As2 Ga1 In1 [#156], (11-20) surface plane, 4.1 Å thick film by r2SCAN => CBM depth below vacuum 3.59 eV
Y2O3 [R-3c], (0001) surface, 10.1 Å film by PBE => CBM depth below vacuum 1.21 eV; vs expt.: Y2O3 (Ia-3): electron affinity 1.84 eV